- Ca4HfSi4O14·5H2O (space group P1, no. 1): HSE06 hybrid DFT HSE06 frequency of the strongest IR mode 3220 cm⁻¹, band strength A of the most intense infrared absorption with the HSE06 hybrid functional 3361 km/mol per formula unit, total IR intensity per unit volume (HSE06) 88.15 km/mol per Å³, HSE06-calculated ratio of the strongest infrared line's strength to the summed strength of all lines 10 %, HSE06 maximum zone-center phonon frequency without the non-analytical term correction 3773 cm⁻¹
- BaB3C2N (space group C2, no. 5): HSE06 hybrid DFT HSE06 frequency of the strongest IR mode 1278 cm⁻¹, band strength A of the most intense infrared absorption with the HSE06 hybrid functional 3394 km/mol per formula unit, total IR intensity per unit volume (HSE06) 84.82 km/mol per Å³, HSE06-calculated ratio of the strongest infrared line's strength to the summed strength of all lines 43 %, HSE06 maximum zone-center phonon frequency without the non-analytical term correction 1286 cm⁻¹